Task: estimate the DFT (r2SCAN) result for an O atom (bonded to 1 In, 1 Ga and 2 Zn; 3.82 Å from the defect) at an O vacancy (charge 0; the missing O was bonded to 1 In and 3 Zn; nearest metals In at 1.6 Å, Zn at 1.8 Å, Zn at 2.3 Å, Zn at 2.4 Å and Ga at 3.6 Å) in amorphous multicomponent oxide with In, Ga and Zn cations in a mole ratio of 1:1:2 (remark: not checked against measurements; a learned potential made the glass; with the core hole its sign may differ).
Answer: O 1s XPS binding energy shift (initial-state approximation) referenced to the mean of all O sites in the defect-free film 0.36 eV and initial-state ΔBE(O 1s) vs. the same atom without the defect 0.19 eV